Calculated properties

With rigid-ion Morse (force field), we obtain for monoclinic SnGeSi4O12 [C2] an incompressibility of 26 GPa.